Computed values

compound, space group, system, theory, remark, result
CsKZrF6, P312, -, GGA-PBEsol, -, lowest optical phonon frequency at Γ (imaginary shown as negative) 30.91 cm^-1; average high-frequency dielectric constant 1.944; mean long-wavelength refractive index 1.394; birefringence n∥ − n⊥ relative to the optic axis -0.023
β-GaS, -, -, r2SCAN+D3(BJ), -, lowest optical phonon frequency at Γ (imaginary shown as negative) 22.06 cm^-1
Ag2CdI4, "P-42m, #111", -, GFN1-xTB (tight binding), -, lowest optical phonon frequency at Γ (imaginary shown as negative) 38.62 cm^-1
W5MoN6, "P-6m2, #187", -, GGA-PBEsol, -, lowest optical phonon frequency at Γ (imaginary shown as negative) 45.39 cm^-1
WSeTe, "Pm, #6", -, rVV10, -, lowest optical phonon frequency at Γ (imaginary shown as negative) 78.84 cm^-1
InGaBi2S2, "Cm, #8", -, r2SCAN+D3(BJ), -, lowest optical phonon frequency at Γ (imaginary shown as negative) 44.80 cm^-1
Zn3InO4, "I-42m, #121", -, SevenNet-0 (machine-learned potential), -, lowest optical phonon frequency at Γ (imaginary shown as negative) 83.11 cm^-1
pyrite-type PbO2, "Pa-3, #205", -, r²SCAN, -, lowest optical phonon frequency at Γ (imaginary shown as negative) 28.90 cm^-1
Zr2Se3Te, "P3m1, #156", -, r2SCAN+D3(BJ), -, lowest optical phonon frequency at Γ (imaginary shown as negative) 24.12 cm^-1
SrLaAu2P2, P-3m1, -2.4% uniaxial strain along [11-20], r²SCAN, -, lowest optical phonon frequency at Γ (imaginary shown as negative) 64.25 cm^-1
GaAl4PSb4, "R3m, #160", -, r²SCAN, -, lowest optical phonon frequency at Γ (imaginary shown as negative) 39.25 cm^-1
Cs2HgPbCl6, Fm-3m, -, PET-MAD-S 1.6 (machine-learned potential), -, lowest optical phonon frequency at Γ (imaginary shown as negative) -51.65 cm^-1
SrMg2Bi2, "I4/mmm, #139", "+2% biaxial strain in (001), no Poisson relaxation", PBEsol+D3, -, lowest optical phonon frequency at Γ (imaginary shown as negative) 51.23 cm^-1
SrAgPdSi2, "I-4m2, #119", -, HSE, -, lowest optical phonon frequency at Γ (imaginary shown as negative) 87.85 cm^-1
Ni6FeSb, "Cmmm, #65", -, GGA-PBEsol, -, lowest optical phonon frequency at Γ (imaginary shown as negative) 111.4 cm^-1
Zn5Se4Te, I-4m2, -, PET-OMAD-S+D3(BJ) (machine-learned potential), -, lowest optical phonon frequency at Γ (imaginary shown as negative) 43.57 cm^-1
SrCu2, "P6/mmm, #191", -, HSE, -, lowest optical phonon frequency at Γ (imaginary shown as negative) 112.8 cm^-1
A15 Zr3Au, -, -, HSE, -, lowest optical phonon frequency at Γ (imaginary shown as negative) 91.28 cm^-1
SnSSe, "I41md, #109", under uniaxial strain of +1% in the [110] direction, GGA-PBEsol, -, lowest optical phonon frequency at Γ (imaginary shown as negative) 49.05 cm^-1; isotropic average of the lattice thermal conductivity tensor at 300 K 4.057 W/(m K); κ_lat ⊥ c at 300 K 4.122 W/(m K); c-axis component of the lattice thermal conductivity tensor at 300 K 3.928 W/(m K); lattice thermal conductivity (κxx + κyy + κzz)/3 at 300 K with one isotope per element 4.106 W/(m K)
CrAu5, "P4/mmm, #123", -, MACE-MPA-0 (machine-learned potential), not the ground state, lowest optical phonon frequency at Γ (imaginary shown as negative) 41.92 cm^-1
MgHfBi, "P4/nmm, #129", -, r²SCAN, -, lowest optical phonon frequency at Γ (imaginary shown as negative) 67.78 cm^-1
Cu2Co, P-3m1, -, SevenNet-l3i5 (machine-learned potential), -, lowest optical phonon frequency at Γ (imaginary shown as negative) 81.56 cm^-1
Rb2SnHg2Te4, C2/m, -, GGA-PBEsol, -, lowest optical phonon frequency at Γ (imaginary shown as negative) 27.52 cm^-1
Be4IrGa, "F-43m, #216", -, GGA-PBEsol, -, lowest optical phonon frequency at Γ (imaginary shown as negative) 182.4 cm^-1; isotropic average of the lattice thermal conductivity tensor at 300 K 20.29 W/(m K); lattice thermal conductivity (κxx + κyy + κzz)/3 at 300 K with one isotope per element 20.48 W/(m K)